Calculated properties

According to rev-vdW-DF2, the reaction Ru(dmbd)(CO)* → Ru(dmbd)* + CO* on Al/Ru-terminated RuAl(110) (dmbd: 2,3-dimethylbutadiene) (remark: this method missed its lab check) has an activation energy from the adsorbed reactant of 0.34 eV.
According to r2SCAN+rVV10//rev-vdW-DF2, HCOOH(a) → HCOO(a) + H(a) on the Mo(321) surface with a preadsorbed fluorine density of 10.8 atoms/nm² (1.11 nm² cell) (remark: the same calculation in rev-vdW-DF2 missed its lab check on clean surfaces' barriers) has an activation energy from the adsorbed reactant of 0.73 eV, a reverse activation energy relative to the separately adsorbed products of 1.41 eV and a difference in gas-referenced transition-state energy between the covered and clean surfaces (covered − clean) of 1.33 eV.
At the rev-vdW-DF2 level, the reaction SiHCl3* → SiCl3* + H* on Si-terminated CoSi2(111) precovered with 2.7 Me-amd per nm² (1.49 nm² cell, Me-amd: N,N'-dimethylacetamidinate) (remark: this method missed its lab check on clean surfaces' barriers; the layer has a lower arrangement that the search missed; the barrier may be too low, as DFT didn't follow the whole path) shows an activation energy from the adsorbed reactant of 0.42 eV and an ETS relative to the gas-phase reactant of 0.00 eV.
At the rev-vdW-DF2 level, the reaction NiCl2* → NiCl* + Cl* on Ni-terminated δ-Ni2Si(100) (axes b < a < c) precovered with 5.7 Cl per nm² (1.05 nm² cell) (remark: this method missed its lab check on clean surfaces' barriers; an adsorbed state may be short-lived; it may split as it lands; the saddle has no imaginary mode on a rigid slab) shows an activation energy from the adsorbed reactant of 0.72 eV.
According to r2SCAN+rVV10//rev-vdW-DF2, the surface reaction CH3CH2I* → C2H5* + I* over Rh(111) at a Me-amd coverage of 2.5 per nm² (1.57 nm² cell, Me-amd: N,N'-dimethylacetamidinate) (remark: the same calculation in rev-vdW-DF2 missed its lab check on clean surfaces' barriers; the slab's lower magnetic state isn't used) has an activation energy from the adsorbed reactant of 0.31 eV and a reverse activation energy relative to the separately adsorbed products of 2.03 eV.
According to optB88-vdW//rev-vdW-DF2, the reaction CH* → C* + H* on Si-terminated tetragonal WSi2(112) precovered with 4.8 F per nm² (1.24 nm² cell) (remark: the same calculation in rev-vdW-DF2 missed its lab check on clean surfaces' barriers; the surface itself rearranges) has an activation energy from the adsorbed reactant of 1.82 eV, a reverse activation energy relative to the separately adsorbed products of 0.67 eV and a difference in gas-referenced transition-state energy between the covered and clean surfaces (covered − clean) of -0.08 eV.
At the optB88-vdW//rev-vdW-DF2 level, the reaction SiCl* → Cl* + Si* on Si-terminated NbSi2(10-12) precovered with 3.9 N per nm² (1.53 nm² cell) (remark: the same calculation in rev-vdW-DF2 missed its lab check on clean surfaces' barriers; the surface itself rearranges; the layer has a lower arrangement that the search missed; the search may have missed a lower arrangement of the layer) shows an activation energy from the adsorbed reactant of 0.41 eV.
According to RPBE//rev-vdW-DF2, I elimination from adsorbed SiH2I2 to adsorbed SiH2I on Si-terminated IrSi(011) (lattice axes b < a < c) carrying 7.6 preadsorbed Si/nm² (1.57 nm² cell) (remark: DFT didn't follow the whole path; the reactant is unbound in this method, so this means little) has an activation energy from the adsorbed reactant of 0.24 eV.
At the RPBE//rev-vdW-DF2 level, Al(C2H5)2Cl* → Al(C2H5)Cl* + C2H5* on Al-terminated NiAl(100) shows an activation energy from the adsorbed reactant of 0.17 eV and an ETS relative to the gas-phase reactant of -0.79 eV.
At the rev-vdW-DF2 level, *CH3C(CH2)CH3 → *CH3C(CH2)CH2 + *H on Ni2Al3(10-11) (Al-terminated) (remark: this method missed its lab check) shows an activation energy from the adsorbed reactant of 1.19 eV and an ETS relative to the gas-phase reactant of -0.30 eV.
According to rev-vdW-DF2, the reaction SiCl4* → SiCl3* + Cl* on Co/Si-terminated CoSi(100) precovered with 1.3 iPr-amd per nm² (1.56 nm² cell, iPr-amd: N,N'-diisopropylacetamidinate) (remark: this method missed its lab check on clean surfaces' barriers; DFT didn't follow the whole path) has an activation energy from the adsorbed reactant of 0.48 eV.
According to RPBE//rev-vdW-DF2, the elementary step cyclo[CH(SiCl2)CHCHCHCH]* → (Cp)* + SiCl2* on Mo/Si-terminated (110) tetragonal MoSi2 has an activation energy from the adsorbed reactant of 0.74 eV.
According to RPBE//rev-vdW-DF2, the reaction C2H2* → 2 CH* on Ru/Si-terminated CsCl-type RuSi(110) precovered with 14.4 Si per nm² (0.97 nm² cell) (remark: the surface itself rearranges; an adsorbed state may be short-lived; the barrier may be too high, as the path starts above the reactants' lowest state) has an activation energy from the adsorbed reactant of 1.92 eV and a reverse activation energy relative to the separately adsorbed products of 2.95 eV.
According to optB88-vdW//rev-vdW-DF2, cleavage of AlClF* into AlF* + Cl* on a D0₂₃ ZrAl3(110) slab terminated by Al (remark: the same calculation in rev-vdW-DF2 missed its lab check) has an activation energy from the adsorbed reactant of 0.40 eV.
At the rev-vdW-DF2 level, the reaction Ni(dmap)2* → Ni(CH3N(CH3)CHCH(CH3)O)(dmap)* + H* on Ni/Si-terminated NiSi(111) precovered with 3.9 I per nm² (1.54 nm² cell, dmap: 1-dimethylamino-2-propoxide) (remark: this method missed its lab check on clean surfaces' barriers; the barrier may be far too high, as the path may not begin at the reactant's lowest pose; the layer rearranges into a higher form than its reference, and a lower one may exist) shows an activation energy from the adsorbed reactant of 2.30 eV.
According to rev-vdW-DF2, the elementary step *CH3CH2CH2CH3 → *CH3CH2CH2CH2 + *H on the Si/Ti-terminated (131) facet of TiSi2 (C54 structure, a < b < c) (remark: this method missed its lab check; the barrier may be too low, as DFT didn't follow the whole path) has an activation energy from the adsorbed reactant of 0.81 eV and an ETS relative to the gas-phase reactant of 0.06 eV.
According to rev-vdW-DF2, CNH(a) → CN(a) + H(a) on Ti5Si3(0001)-Si/Ti (remark: this method missed its lab check; the program warned about an electronic state; an adsorbed atom has sunk below the surface) has an activation energy from the adsorbed reactant of 0.03 eV.
According to RPBE//rev-vdW-DF2, adsorbed cyclo[C(CH3)CH(O)CHCHCH] → adsorbed methylcyclopentadienyl + adsorbed oxygen on Ir(100) has an activation energy from the adsorbed reactant of 0.67 eV.
At the optB88-vdW//rev-vdW-DF2 level, the reaction Mo(Cp)* → Mo(cyclo[CCHCHCHCH])* + H* on Si-terminated Mo5Si3(110) (remark: the same calculation in rev-vdW-DF2 missed its lab check) shows an activation energy from the adsorbed reactant of 1.56 eV.
At the optB88-vdW//rev-vdW-DF2 level, the reaction HCl* → Cl* + H* on Si-terminated NiSi2(111) precovered with 9.5 Cl per nm² (1.15 nm² cell) (remark: the same calculation in rev-vdW-DF2 missed its lab check on clean surfaces' barriers; the surface itself rearranges; the layer rearranges into a higher form than its reference, and a lower one may exist) shows an activation energy from the adsorbed reactant of 1.29 eV, a reverse activation energy relative to the separately adsorbed products of 1.48 eV, an ETS relative to the gas-phase reactant of 1.06 eV and a difference in gas-referenced transition-state energy between the covered and clean surfaces (covered − clean) of 1.03 eV.
At the r2SCAN+rVV10//rev-vdW-DF2 level, SiH2I2* scission to SiHI2* + H* on Si-terminated PtSi (011) (axis convention b < a < c) precovered by 6.3 Cl nm⁻² (1.58 nm² cell) (remark: the same calculation in rev-vdW-DF2 missed its lab check on clean surfaces' barriers; the surface itself rearranges) shows an activation energy from the adsorbed reactant of 1.26 eV, a reverse activation energy relative to the separately adsorbed products of 1.06 eV and an ETS relative to the gas-phase reactant of 0.92 eV.
At the RPBE//rev-vdW-DF2 level, HCOOH(a) → HCOO(a) + H(a) on the Ru(0001) surface with a preadsorbed fluorine density of 11.8 atoms/nm² (1.02 nm² cell) shows an activation energy from the adsorbed reactant of 2.11 eV, a reverse activation energy relative to the separately adsorbed products of 0.60 eV, an ETS relative to the gas-phase reactant of 1.62 eV and a difference in gas-referenced transition-state energy between the covered and clean surfaces (covered − clean) of 1.42 eV.
According to rev-vdW-DF2, the reaction Sc(MeCp)3* → Sc(MeCp)2* + (MeCp)* on Al/Sc-terminated Al3Sc(111) precovered with 15.3 Al per nm² (2.03 nm² cell) (remark: this method missed its lab check on clean surfaces' barriers; the surface itself rearranges; the barrier may be too high, as the path starts above the reactants' lowest state; only an estimate, as no saddle converged) has an activation energy from the adsorbed reactant of 1.14 eV.
According to r2SCAN+rVV10//rev-vdW-DF2, the decomposition of surface-bound AlHCl2 to surface-bound AlHCl and chlorine adatom on Co(0001) (remark: the same calculation in rev-vdW-DF2 missed its lab check; a bond is so stretched that an adsorbate may be little more than its pieces; the saddle has no imaginary mode on a rigid slab) has an activation energy from the adsorbed reactant of 0.07 eV.
At the RPBE//rev-vdW-DF2 level, the reaction CH3OH* → CH3O* + H* on Si-terminated ZrSi2(021) (axes c < a < b) shows an activation energy from the adsorbed reactant of 0.43 eV and an ETS relative to the gas-phase reactant of 0.24 eV.
At the r2SCAN+rVV10//rev-vdW-DF2 level, the reaction Hf(N(CH3)2)4(NH)* → Hf(N(CH3)2)3(NH)* + N(CH3)2* on Hf/N-terminated HfN(100) (remark: the same calculation in rev-vdW-DF2 missed its lab check) shows an activation energy from the adsorbed reactant of 0.69 eV.
According to rev-vdW-DF2, adsorbed AlH(CH3)2 → adsorbed Al(CH3)2 + adsorbed H on θ-CuAl2(101) with Al/Cu termination (remark: this method missed its lab check; it probably has a faster way to split) has an activation energy from the adsorbed reactant of 0.13 eV and an ETS relative to the gas-phase reactant of -1.24 eV.
According to rev-vdW-DF2, the reaction Ni(tmeda)Cl* → Ni(tmeda)* + Cl* on Ni(111) (tmeda: tetramethylethylenediamine) (remark: this method missed its lab check) has an activation energy from the adsorbed reactant of 0.06 eV.
At the RPBE//rev-vdW-DF2 level, the reaction Al(C2H5)2(hfac)* → Al(C2H5)2* + hfac* on Al/Cu-terminated η2-CuAl(001) (axes b < c < a) (hfac: hexafluoroacetylacetonate) (remark: a lower path, on which other bonds change too, may exist; only an estimate, as no saddle converged) shows an activation energy from the adsorbed reactant of 1.70 eV and an ETS relative to the gas-phase reactant of 1.01 eV.
According to optB88-vdW//rev-vdW-DF2, C–O bond scission in cyclo[CH(O)CHCHCHCH]* to give C5H5* and O* on Cu(111) (remark: the same calculation in rev-vdW-DF2 missed its lab check) has an activation energy from the adsorbed reactant of 0.35 eV.
According to rev-vdW-DF2, the reaction Ta(CH3)(NH)Cl* → Ta(CH3)Cl* + NH* on N-terminated ε-TaN(10-11) (remark: this method missed its lab check; the saddle has no imaginary mode on a rigid slab) has an activation energy from the adsorbed reactant of 0.92 eV.
At the r2SCAN+rVV10//rev-vdW-DF2 level, *Mo(NH3)P(PF3)4 → *Mo(NH3)P(PF3)3 + *PF3 on β-Mo2N(001) (Mo/N-terminated) (remark: the same calculation in rev-vdW-DF2 missed its lab check) shows an activation energy from the adsorbed reactant of 0.99 eV.